{"compound": "Ni₂CoSi₆", "space_group": "Immm, No. 71", "method": "PBEsol", "formation enthalpy [eV atom⁻¹]": -0.5}
{"compound": "LaBa₂PO₆", "space_group": "Fm3̄m, No. 225", "method": "RPBE", "formation enthalpy [eV atom⁻¹]": -2.6}
{"compound": "MgZnO2", "space_group": "Pmmn", "method": "PBE+D3(BJ)", "remark": "doubtful: it includes the strain energy of another functional's geometry", "formation enthalpy [eV atom⁻¹]": -2.1}
{"compound": "NiZnSe2", "space_group": "R-3m", "method": "MACE-MPA-0 (machine-learned potential)", "formation enthalpy [eV atom⁻¹]": -0.3}
{"compound": "Al₂GaN₂As", "space_group": "P2₁, No. 4", "method": "PBE", "formation enthalpy [eV atom⁻¹]": -0.7}
{"compound": "Ni₃Ru₂Si₁₀", "space_group": "Immm, No. 71", "method": "r2SCAN", "formation enthalpy [eV atom⁻¹]": -0.4}
{"compound": "Mo₂SeTe₃", "space_group": "P2₁/m, No. 11", "method": "r2SCAN", "remark": "doubtful: it includes the strain energy of another functional's geometry", "formation enthalpy [eV atom⁻¹]": -0.4}
{"compound": "HfSnO4", "space_group": "P21212", "method": "PBE", "formation enthalpy [eV atom⁻¹]": -2.5}